First-principles data

[r²SCAN+rVV10] BaSn2Sb2 (Pnma): ΔEf = -0.51 eV atom⁻¹